TiNb2Sb (Ama2) was studied in GGA-PBEsol (remark: without LO-TO splitting), where its highest Γ-point phonon frequency equals 247 cm⁻¹.